Calculated properties

With r²SCAN, we obtain for gallium nitride (GaN) (F$\bar{4}$3m, cubic) (sheared along [11$\bar{2}$] on (111), cell otherwise free to relax) a bond distance r_Ga–N (bond with the largest elongation, shear strain 38.5%) of 2.012 Å, a bond distance r_Ga–N (bond with the largest elongation, shear strain 42%) of 2.026 Å, a bond distance r_Ga–N (bond with the largest elongation, shear strain 45.5%) of 2.038 Å, a bond distance r_Ga–N (bond with the largest elongation, shear strain 49%) of 2.052 Å and a bond distance r_Ga–N (bond with the largest elongation, shear strain 52.5%) of 2.064 Å.